{"formula": "La4RuZn2", "sg": "No. 12", "case": "point defect Ni_Ru, 1/4 substitution", "xc": "GGA-PBEsol", "substitutional energy [eV]": 0.28}
{"formula": "Ta3Nb3W2C4", "sg": "No. 156", "case": "point defect Zr_Ta (site 2 of 3), 1/12 substitution", "xc": "r²SCAN", "substitutional energy [eV]": -0.01}
{"formula": "Ca2Ga2O5", "sg": "Ima2", "xc": "HSE", "length of lattice vector a [Å]": 14.57, "lattice parameter b [Å]": 5.577, "lattice constant c [Å]": 5.361}
{"formula": "Pb2CdO2I2", "case": "point defect N_O in a sheet, 1/10 substitution", "xc": "r²SCAN", "calculated widest band gap in the vicinity of the Fermi level [eV]": 2.089, "calculated HOMO-LUMO gap [eV]": 0.752}
{"formula": "Li4Mg4BiAs3", "sg": "P-43m", "xc": "GGA-PBEsol", "mean atomic volume [Å3/atom]": 20.9}
{"formula": "Rb5AgSb2", "sg": "No. 166", "case": "neutral point defect V_Rb (next to 8 Rb and 6 Sb), 32-atom cell, chemical potentials of the pure elements", "xc": "PBEsol+D3(BJ)", "remark": "doubtful: it includes the strain energy of another functional's geometry", "defect formation energy [eV]": 1.42}
{"formula": "Rh3Cu2Ag2", "sg": "No. 63", "xc": "r²SCAN", "formation energy [eV/atom]": 0.15}
{"formula": "Cu2MnZrS4", "sg": "Fmm2", "case": "neutral Cu-on-Zr antisite, 32-atom cell", "xc": "PBEsol+DMFT", "highest long-lived on-site d-electron moment in the paramagnetic (PM) phase [μB]": 4.656, "largest instantaneous d-electron local moment [μB]": 4.695}
{"formula": "MnPd2O6", "sg": "No. 162", "case": "sheet, 1 monolayer", "xc": "HSE12", "direction-averaged hole mass mh (harmonic mean) [m_0]": 2.316, "highest spin magnetic moment among all atomic sites [μB]": 2.873}
{"formula": "SrMg2O3 (100)", "sg": "No. 71", "case": "t_film = 6.7 Å", "xc": "HISS+SOC", "remark": "doubtful: it includes the strain energy of another functional's geometry", "surface energy σ [J/m2]": 1.44}
{"formula": "YCdAl", "sg": "No. 63", "xc": "GGA-PBEsol", "calculated energy gap [eV]": 0.00}
{"formula": "Ti3PtC2", "sg": "No. 194", "case": "point defect N_C, 1/16 substitution", "xc": "TM", "electronic DOS in a window of about ±0.4 eV centered on the Fermi energy [states/eV per atom]": 0.544}